Calculations on La-site Lu in RuLaGeSi2 in I4mm (on 1 of 9 sublattice sites) with SOGGA yield a DOS within ~0.4 eV of EF of 0.374 states/eV per atom.

With r2SCAN+rVV10, we obtain for a neutral Cr-on-W antisite in WCrMn4 in F-43m (24-atom cell) a DOS within ~0.4 eV of EF of 1.297 states/eV per atom.